First-principles data

According to r²SCAN, SrLa [P2/c] has a largest atom-resolved magnetic moment of 0.42 Bohr magnetons, a spontaneous magnetization of 0.00 T, an abs((N_↑ − N_↓)/(N_↑ + N_↓)) at EF of 0.00 % and an energy advantage of parallel spin alignment over the best alternative arrangement of -50 meV per magnetic atom.

According to r²SCAN, TiHfN [Cmmm, orthorhombic] has a modulus of rigidity (G) of 114 GPa and a modulus of elasticity of 290 GPa.

At the r²SCAN level, a (201)-oriented surface of Mn2Mg2C3 [C2/m, monoclinic] shows a surface formation energy of 1.42 J m-2.

According to LAK, ZnSi3P2 [I-4] has a modulus of rigidity (G) of 65 GPa and a modulus of elasticity of 159 GPa.

According to r²SCAN, a (11-1)-oriented surface of BaCs2Te2O8 [Cm, monoclinic] has a surface formation energy of 0.31 J m-2.

At the r²SCAN level, Mo2Sr2O5 [I4/mmm, tetragonal] shows an energy above the convex hull of competing phases of 68 meV/atom, a cohesive energy (E_coh) of 5.69 eV/atom and a density of states at the Fermi level of 0.33 per eV per atom.

According to PBEsol+DMFT at 600 K with a fixed double counting, AuPd2Ni2 [P4/mmm, tetragonal] has a magnetic-ion character at the poorer band edge in DMFT, set to 0 if gapless or if a wide band determines the gap of 0.00 %.

According to r²SCAN, V3MgO9 [C2/c, monoclinic] has a modulus of rigidity (G) of 18 GPa and a modulus of elasticity of 44 GPa.

At the r²SCAN level, FeSc4Se [Pnma, orthorhombic] shows a calculated density of 4.27 g/cm³, an energy above the convex hull of competing phases of 74 meV/atom, a cohesive energy (E_coh) of 4.46 eV/atom and a density of states at the Fermi level of 0.63 per eV per atom.

According to r²SCAN, WSnSr2O6 [P-3, trigonal] has a theoretical band gap of 0.00 eV.

At the r²SCAN level, Ti3MgC2N2 [R-3m, rhombohedral] shows a calculated density of 4.58 g/cm³, an energy above the convex hull of competing phases of 33 meV/atom, a cohesive energy (E_coh) of 6.32 eV/atom and a density of states at the Fermi level of 0.12 per eV per atom.

At the r²SCAN level, NbWMn6 [Cm] (remark: the magnetic order is undecided) shows a largest atom-resolved magnetic moment of 3.76 Bohr magnetons, a spontaneous magnetization of 0.06 T and an abs((N_↑ − N_↓)/(N_↑ + N_↓)) at EF of 11 %.